cubic SiF4(110) slab (I-43m, no. 217) / r2SCAN+rVV10 / ionization potential: 11.01 eV
Mn2SiTe4 (Pccm) / r2SCAN+rVV10 / bulk modulus B0: 16 GPa